Compound & Symmetry & Case & Functional & Remark & Result \\
\hline
cadmium mercury telluride CdHgTe₂ & P-4m2 & - & DFT (PBEsol) & - & a 4.614 Å; c-axis lattice parameter 6.498 Å; crystal density 6.821 g/cc; average nearest-neighbor distance 2.819 Å \\
SnBrI & - & free-standing 2D crystal & DFT (PBE) & doubtful & EA 4.23 eV \\